Calculated properties

compound; space group; case; method; remark; result
Co2MnSn; P4/mmm; neutral tin vacancy, 32 atoms/cell; PBEsol; -; "density of states within about 0.4 eV of the Fermi level 0.867 states/eV per atom; spin polarisation near the Fermi level 15.13 %; net spin moment of the cell 37 μB; largest spin moment on one atom 3.146 μB"
Ge2TaV2Zr; P4mm; neutral native zirconium interstitial, 24 atoms/cell; PBEsol; -; density of states within about 0.4 eV of the Fermi level 0.613 states/eV per atom
CoPtSe4; -; neutral Se-on-Co antisite in a sheet, 36-atom cell; HSE06; -; density of states within about 0.4 eV of the Fermi level 0.289 states/eV per atom
corundum-type vanadium sesquioxide; -; oxygen-site hydrogen, x_H = 16.7%; TM; -; "density of states within about 0.4 eV of the Fermi level 0.523 states/eV per atom; spin polarisation near the Fermi level 50.79 %; net spin moment of the cell 8.915 μB; largest spin moment on one atom 2.070 μB"
antiperovskite CCo3Mg; -; -; HSE06; -; "density of states within about 0.4 eV of the Fermi level 0.495 states/eV per atom; spin polarisation near the Fermi level -74.71 %; largest spin moment on one atom 1.887 μB"
Al2Ti3; R-3m; titanium-site zirconium (next to 7 Al and 7 Ti), substitution level 1/21; PBEsol; -; "density of states within about 0.4 eV of the Fermi level 0.950 states/eV per atom; spin polarisation near the Fermi level -0.71 %; net spin moment of the cell 4.973 μB; largest spin moment on one atom 0.385 μB"
BiSn4Te5; R-3m; -; r2SCAN; -; density of states within about 0.4 eV of the Fermi level 0.443 states/eV per atom
Al3As4GaIn2N2; Cm; -; r2SCAN; -; density of states within about 0.4 eV of the Fermi level 0.146 states/eV per atom
Al3Ir6Rh6Ti; Fmm2; -; LDA; -; density of states within about 0.4 eV of the Fermi level 0.905 states/eV per atom
Mo3Ge2Si4; I4/mmm; Bi substituting for Ge, 10% Bi; HSE06; -; density of states within about 0.4 eV of the Fermi level 0.112 states/eV per atom
Cu3Ni2; C2/m; -; r2SCAN; -; "density of states within about 0.4 eV of the Fermi level 0.779 states/eV per atom; spin polarisation near the Fermi level -50.86 %; largest spin moment on one atom 0.477 μB"
AgTi2; I4/mmm; silver-site antimony, substitution level 1/9; OFR2; -; density of states within about 0.4 eV of the Fermi level 0.887 states/eV per atom
GeIn4La3; I4/mcm; indium-site thallium, substitution level 1/16; PBEsol; doubtful: the cells may differ in a second way, such as a distortion that only some of them made, so their differences needn't come from the stated change; density of states within about 0.4 eV of the Fermi level 0.633 states/eV per atom
GeNi4Sb3Y2; P-4m2; -; r2SCAN; -; density of states within about 0.4 eV of the Fermi level 0.461 states/eV per atom
Al2RhTa; P4/mmm; tantalum-site tungsten, substitution level 1/8; PBEsol; -; density of states within about 0.4 eV of the Fermi level 0.361 states/eV per atom
Al2La4O; I4/mmm; -; TM; -; density of states within about 0.4 eV of the Fermi level 0.930 states/eV per atom
Ge5Si4Sn3; Pm; silicon-site boron (next to 3 Ge and 1 Si), x_B = 25%; PBEsol; -; density of states within about 0.4 eV of the Fermi level 0.181 states/eV per atom
AuCZr3; Cmcm; neutral zirconium vacancy (15-fold site), 30 atoms/cell; r2SCAN; -; density of states within about 0.4 eV of the Fermi level 0.681 states/eV per atom
Ag3Al4Ca2Mg; C222; aluminum-site lead (site 1 of 3), substitution level 1/12; SG4; -; density of states within about 0.4 eV of the Fermi level 0.476 states/eV per atom
Al4Rh3Ru; Pmmm; neutral aluminum vacancy (next to 6 Al, 6 Rh and 2 Ru), 32 atoms/cell; HISS; -; density of states within about 0.4 eV of the Fermi level 0.204 states/eV per atom
Sc2In4Te5S3; Pm; -; LDA; -; density of states within about 0.4 eV of the Fermi level 0.311 states/eV per atom
CuPd2Sc; P4/mmm; -; HSE12s; -; density of states within about 0.4 eV of the Fermi level 0.273 states/eV per atom
C6GeSi6Sn; Cm; -; r2SCAN; -; density of states within about 0.4 eV of the Fermi level 0.073 states/eV per atom
AgNi5Rh3; Fmm2; -; MS-B86bl; -; "density of states within about 0.4 eV of the Fermi level 1.119 states/eV per atom; spin polarisation near the Fermi level -37.36 %; largest spin moment on one atom 0.861 μB"